Simulation summary

trigonal Bi4TeSe (P-3m1) by DFT (PBEsol) → DOS near EF (about ±0.4 eV) 0.464 states/eV per atom
cubic NiMn2Te4 (Fd-3m) by DFT (PBE) (remark: doubtful) → DOS near EF (about ±0.4 eV) 0.587 states/eV per atom, degree of spin polarisation around EF 29.68 %, maximum atom-resolved spin moment 3.451 Bohr magnetons
WSnGe2O8 (P2/m) by DFT (PBE) → DOS near EF (about ±0.4 eV) 0.198 states/eV per atom
monoclinic Ir8GeSi7 (Cm) by DFT (PBEsol) → DOS near EF (about ±0.4 eV) 0.448 states/eV per atom
PbSi5C2Ge4 (Cm) by DFT (PBE) → DOS near EF (about ±0.4 eV) 0.077 states/eV per atom
monoclinic HfTi2Nb3N6 (C2/m), ε_[001] = -1%, uniaxial by DFT (PBEsol) → DOS near EF (about ±0.4 eV) 0.418 states/eV per atom, E_strain 1.239 meV per atom, uniaxial stress (tension positive) -3.813 GPa
trigonal SbB2N3 (P3m1) by DFT-LDA → DOS near EF (about ±0.4 eV) 0.104 states/eV per atom
tetragonal ZrNi4As2 (P4_2/mnm), (001) biaxial strain, ε = -2% by DFT (PBEsol) → DOS near EF (about ±0.4 eV) 0.684 states/eV per atom, E_strain 9.072 meV per atom, direction-averaged in-plane stress σip (positive for tension) -5.815 GPa
Pt3Al7 (Im-3m) by DFT-LDA (remark: doubtful) → DOS near EF (about ±0.4 eV) 0.258 states/eV per atom
ZrRuCo5Ge6 (Cmm2), +1.5% biaxial strain in the (010) plane by DFT (PBEsol) → DOS near EF (about ±0.4 eV) 0.802 states/eV per atom, E_strain 7.187 meV per atom, direction-averaged in-plane stress σip (positive for tension) 5.639 GPa
orthorhombic Pt3B (Pnma) by r2SCAN meta-GGA → DOS near EF (about ±0.4 eV) 0.457 states/eV per atom
trigonal RhCo (P-3m1) by DFT (PBEsol) → DOS near EF (about ±0.4 eV) 1.253 states/eV per atom, maximum atom-resolved spin moment 1.758 Bohr magnetons
monoclinic In3Ga3N4As2 (Cm) by DFT (PBE) → DOS near EF (about ±0.4 eV) 0.087 states/eV per atom
hexagonal Zr3Al3C5 (P6_3/mmc) by PW91 → DOS near EF (about ±0.4 eV) 0.094 states/eV per atom
monoclinic FeCoPtNi (Pm), ε_[100] = -1.5%, uniaxial by DFT (PBEsol) → DOS near EF (about ±0.4 eV) 1.081 states/eV per atom, degree of spin polarisation around EF -40.18 %, maximum atom-resolved spin moment 2.765 Bohr magnetons
TiMn2 Laves phase, ε_[1-100] = +3%, uniaxial by revPBE → DOS near EF (about ±0.4 eV) 1.276 states/eV per atom
hexagonal B3N2P (P-6m2) by rev-vdW-DF2 → DOS near EF (about ±0.4 eV) 0.189 states/eV per atom
orthorhombic HfZrTa2O8 (C222) by DFT (PBEsol) (remark: doubtful) → DOS near EF (about ±0.4 eV) 0.458 states/eV per atom
monoclinic SnPbSi2P2As2 (Cm) by DFT (PBE) → DOS near EF (about ±0.4 eV) 0.360 states/eV per atom
monoclinic Ni4B3 (C2/c), (001) biaxial strain, ε = -2% by DFT (PBEsol) → DOS near EF (about ±0.4 eV) 0.389 states/eV per atom
TaW2MoS8 (Pmm2), +2.25% shear strain between [100] and [001] by r2SCAN+D3(BJ) → DOS near EF (about ±0.4 eV) 0.200 states/eV per atom, E_strain 2.525 meV per atom, shearing stress 1.979 GPa
orthorhombic CuSe (Cmcm), ε_[001] = +2.25%, uniaxial by DFT (PBE) → DOS near EF (about ±0.4 eV) 0.370 states/eV per atom, E_strain 2.885 meV per atom, uniaxial stress (tension positive) 2.086 GPa
cubic Pa3Sb4 (I-43d), +1% strain along the [110] axis, no transverse cell relaxation by r2SCAN meta-GGA → DOS near EF (about ±0.4 eV) 2.295 states/eV per atom, E_strain 1.362 meV per atom, uniaxial stress (tension positive) 1.433 GPa
orthorhombic Fe2Ga (Cmmm), at 12 GPa by WC → DOS near EF (about ±0.4 eV) 0.921 states/eV per atom, maximum atom-resolved spin moment 1.659 Bohr magnetons
cubic CaCdNi4O8 (F-43m) by DFT (PBEsol) → DOS near EF (about ±0.4 eV) 0.518 states/eV per atom, degree of spin polarisation around EF 73.93 %, maximum atom-resolved spin moment 0.715 Bohr magnetons
Ti4Pt3NiSi8 (Pm) by DFT (PBEsol) → DOS near EF (about ±0.4 eV) 0.591 states/eV per atom
hexagonal TaVN2 (P-6), ε_[1-100] = +1.5%, uniaxial by r2SCAN meta-GGA → DOS near EF (about ±0.4 eV) 0.277 states/eV per atom, E_strain 2.943 meV per atom, uniaxial stress (tension positive) 6.067 GPa
cubic SnTe2 (Pa-3) by DFT (PBEsol) → DOS near EF (about ±0.4 eV) 0.489 states/eV per atom
orthorhombic La4Mn3FeSi4 (Pmm2), (001) biaxial strain, ε = -1.5% by WC → DOS near EF (about ±0.4 eV) 0.811 states/eV per atom, degree of spin polarisation around EF -35.35 %, maximum atom-resolved spin moment 1.944 Bohr magnetons
rhombohedral Mo6MnSe8 (R-3) by DFT (PBEsol) (remark: doubtful) → DOS near EF (about ±0.4 eV) 0.445 states/eV per atom, degree of spin polarisation around EF 14.60 %
orthorhombic Ta6NbC7 (Immm), (001) biaxial strain, ε = +0.5% by DFT (PBEsol) → DOS near EF (about ±0.4 eV) 0.320 states/eV per atom, E_strain 1.212 meV per atom, direction-averaged in-plane stress σip (positive for tension) 3.537 GPa
K2TlInO2Se2 (Pmm2) by rev-vdW-DF2 → DOS near EF (about ±0.4 eV) 0.216 states/eV per atom